Calculated properties

- half-Heusler VCoGe: DFT-r2SCAN cell volume per atom 13.6 Å³/atom
- C6H4F4I2N2 [P-1]: HSE06+D3 calculated E_g (direct) 4.632 eV
- Ag6 Ca1 Sn2 [P4/mmm]: DFT-HSE06 E_form -0.14 eV per atom
- Ga1 Ni1 O6 Si2 [R3], R3 chemical order, 46% hetero-pairs: DFT-PBEsol density of states N(E) averaged over approximately E_F ± 0.4 eV 0.298 states/eV per atom, spin polarization P close to the Fermi level -88.61 %, maximum local spin moment 1.039 μ_B
- Al2 Ba1 O6 Zr1 [R32]: SevenNet-l3i5 (machine-learned potential) E_form -2.83 eV per atom
- Se1 Sn1 [P21/m], under uniaxial strain of -3% in the [100] direction, other dimensions fixed: rVV10 E_strained − E_unstrained 4.357 meV/atom, uniaxial tensile stress (negative in compression) -1.811 GPa
- Hf2 S8 Sn1 Zr1 [P2/m]: rev-vdW-DF2 relative energy E_rel (reference: P2 ordering) -0.769 meV/atom
- Cu3 Sb1 Sn2 [P4/mmm]: PET-OMat-S (machine-learned potential) E_form 0.23 eV per atom
- Co1 Ga8 Ni3 Sc4 [Cm]: SevenNet-l3i5 (machine-learned potential) cell volume per atom 15.7 Å³/atom
- Ag1 Sn1 Y1 [P63mc]: BLYP density of states N(E) averaged over approximately E_F ± 0.2 eV 0.166 states/eV per atom
- LiGaSnSe4 [I-4]: HSE03 calculated electronic band gap 2.27 eV
- Cl6 Cu1 Mn1 Rb2 [P-3m1]: TM magnetic moment per atom 0.49 Bohr magnetons per atom